{"compound": "Al replacing Si at the NiSi₂(111)/α-quartz SiO₂(0001) coincidence interface (Si-terminated NiSi₂, O-terminated SiO₂)", "system": "Si replaced by a solute atom 3.6 Å from the interface, coverage one solute per 0.88 nm², 7 and 4 surface cells matched, relative rotation 19.1°, SiO₂ strained 2.4% and 2.4%", "method": "r²SCAN", "remark": "not checked against measurements; an idealized interface, with no sites tried inside the SiO2; the partner has distorted", "segregation energy relative to a substitutional site in bulk NiSi₂ (negative = favorable segregation) [eV]": 0.41}
{"compound": "tetragonal Al₃Ru₂", "space_group": "I4/mmm, no. 139", "system": "Sn_Al, lowest-energy inequivalent site", "method": "r²SCAN", "remark": "not checked against measurements", "heat of solution of tin (references: bulk Sn and bulk Al) [eV]": 1.16}
{"compound": "monoclinic ZrO2", "space_group": "P21/c", "system": "Pt on Zr's site, charge -1, spin 1/2, about C1 symmetry, nucleus: Zr with 7 O at 1.99 to 2.32 Å, 3.97 Å from the atom with the most spin", "method": "DD-PBE0 on HSE06 geometries", "remark": "hardly checked against measurements for such a metal; this charge is never the stable one; the isotropic part lacks core polarization", "⁹¹Zr anisotropic hyperfine coupling constant b (A∥ = a + 2b) [MHz]": -1.31}
{"compound": "hydroxylated α-Al₂O₃(0001) (15.3 bridging OH/nm²)", "system": "Ni atom (in C3NiO3; bonded to 3 C, and to O of the surface) of the adsorbed product of the step Ni(CO)4 → Ni(CO)3* + CO, adsorbed at an areal density of 0.73/nm²", "method": "r²SCAN+rVV10", "remark": "the product may have lower forms", "distance from Ni to its nearest bonded C neighbour [Å]": 1.77, "maximum bond distance r_max(Ni–C) [Å]": 1.78, "nickel–oxygen bond distance to the surface [Å]": 2.12, "perpendicular height above the outermost heavy atom of the adsorbate-free substrate [Å]": 2.2}
{"compound": "amorphous phase of CaMgSi₂O₆", "system": "reaction Ca-O + NH3 → Ca-NH2 + H-O of one molecule with one Ca-O bond, typical Ca–O bond of 2.36 Å, with 6 O around the attacked Ca and 1 Si, 1 Mg and 1 Ca on the leaving O, at angles of 104° and 129° to the bond", "method": "PBE0-D3(BJ) on r²SCAN+rVV10 geometries", "remark": "a learned potential made the glass; the attacked bond doesn't fully break", "calculated Eg(Γ) at the transition state [eV]": 5.60, "calculated zone-center band gap of the reacted supercell [eV]": 5.43}
{"compound": "clean GaP(110) surface", "system": "neutral Si atom on P's site, 1.25 nm² simulation cell", "method": "r²SCAN+rVV10", "average Si-host bond distance d_avg (surface atomic layer) [Å]": 2.37, "mean Si–host bond distance with Si in the 2nd atomic layer [Å]": 2.37, "average silicon–host bond length (silicon in the third atomic layer) [Å]": 2.38, "average Si–host bond length in the fourth layer [Å]": 2.36, "average Si–host bond length for Si in the sixth atomic layer [Å]": 2.35}
{"compound": "gaseous Fe(C6H6)", "system": "name: (benzene)iron", "method": "binary-encounter-Bethe (BEB) theory on G0W0 levels//ωB97X-D3(BJ)", "remark": "not checked against measurements; spin-contaminated", "Maxwell-averaged electron ionisation rate coefficient ⟨σv⟩ at Te = 2 eV [m³/s]": 2e-15, "Maxwell-averaged electron ionisation rate coefficient ⟨σv⟩ at Te = 3 eV [m³/s]": 9.2e-15, "Maxwell-averaged electron ionisation rate coefficient ⟨σv⟩ at Te = 5 eV [m³/s]": 4e-14, "Maxwell-averaged electron ionisation rate coefficient ⟨σv⟩ at Te = 10 eV [m³/s]": 1.6e-13}
{"compound": "pristine TiN (100) facet", "system": "C atom (in C6H14N; bonded to H, N and 2 C; one of 2 alike) of the adsorbed product of the step SiH3(NiPr2) → SiH3* + NiPr2*, adsorbed at an areal density of 0.86/nm²", "method": "r²SCAN ΔSCF on r²SCAN+rVV10 geometries", "remark": "not checked against measurements; the product may have lower forms; the hole is probably overscreened in this small cell", "core-level C 1s binding-energy shift (relative to C bonded to H, N and 2 C in gaseous SiH3(NiPr2), after adding the adsorbate-free surface's work function) [eV]": -2.27, "final-state (screening) part of the C 1s shift (relative to C bonded to H, N and 2 C in gaseous SiH3(NiPr2), after adding the adsorbate-free surface's work function) [eV]": -1.79}
{"compound": "SiH₂F₂(ads) → SiH₂F(ads) + F(ads) on NiSi(010) (Ni/Si termination, b < a < c)", "method": "optB88-vdW//rev-vdW-DF2", "remark": "not checked against measurements; a bond is so stretched that an adsorbate may be little more than its pieces", "ΔEr (each adsorbed species calculated separately) [eV]": -0.38}
{"compound": "anatase TiO₂ supercell of 16 formula units with 1 W substituting for Ti and 2 N for O", "system": "lowest-energy ordering among those searched, stress-free, space group Pm, ideal anatase axes with a ≤ b, single domain at 0 K, strain fixed", "method": "r²SCAN+rVV10 with PBEsol's Born charges and ε∞", "remark": "this method missed its lab check", "differential permittivity along b averaged over fields from −1 to +1 MV/cm": 61.0, "induced polarization along b at 1 MV/cm (stiffer sense) [μC/cm2]": 5.27, "Wst (1 MV/cm, E ∥ b, stiffer sense) [J/cm³]": 2.63, "change in polarization on applying 1 MV/cm along the softer of the ±b directions [μC/cm2]": 5.35, "energy-storage density W at E = 1 MV/cm (E ∥ b, softer polarity) [J/cm³]": 2.67}
{"compound": "HfO₂(1̄11) (monoclinic phase), bare surface modified by O → S exchange at 0.8 nm⁻²", "system": "recoil ejection of S from the surface, PKA: outermost S with 3 S–Hf bonds to the surface, direction: outward normal, cell: 1.31 nm², temperature: 0 K", "method": "r²SCAN", "⟨d(S-Hf)⟩ to the surface before the kick [Å]": 2.62, "Bader partial charge on the recoil sulfur atom before it is kicked [e]": -1.20, "average net atomic charge (Bader) per Hf atom bonded to it before the recoil is applied [e]": 2.54}
{"compound": "amorphous oxide with a metal composition of In:Ga:Zn = 1:1:2", "system": "O atom (bonded to 3 In and 1 Ga; 3.63 Å from the defect) at interstitial H (charge +1; as a hydroxyl; nearest metals Ga at 2.5 Å, In at 2.7 Å, Zn at 2.7 Å, Zn at 2.7 Å and Zn at 2.9 Å)", "method": "HSE06 on r²SCAN geometries", "remark": "such values missed their lab check; a learned potential made the glass", "C_Q (e²qQ/h) of ¹⁷O [MHz]": -2.74}